Task: estimate the r²SCAN+rVV10 result for CaRbAs in P4/nmm (temp. 300 K).
Answer: lattice thermal conductivity within one 100 nm grain (a) 1.8 W/(m K), lattice thermal conductivity within one 100 nm grain (b) 1.8 W/(m K) and lattice thermal conductivity within one 100 nm grain (c) 0.76 W/(m K)

Task: estimate the r2SCAN result for Al2(Se2O5)(SeO3)2 in Pc (at 300 K).
Answer: lattice thermal conductivity within one 100 nm grain (a) 2.4 W/(m K), lattice thermal conductivity within one 100 nm grain (b) 2.0 W/(m K) and lattice thermal conductivity within one 100 nm grain (c) 2.4 W/(m K)